## GaTiZnZr(100) slab [I-4m2, No. 119], 8.3 Å film
r²SCAN+D3(BJ)-ATM results
surface energy per unit area: 1.91 J/m²